- 8-formula-unit SrTiO3 perovskite supercell with 7 Zr substituted for Ti, one quasi-random cell, stress-free: LDA (remark: not checked against measurements) energy with respect to 0.125 SrTiO3 + 0.875 SrZrO3 in their perovskite phases 44.9 meV per formula unit